Calculated properties

vdW-DF-cx run on Ni2AlIn5 (P2/m) (remark: doubtful: the cell and its end members may not have kept one structure) finished: mixing enthalpy with respect to R-3m NiAl3 and R-3m NiIn3 = 84.88 meV atom⁻¹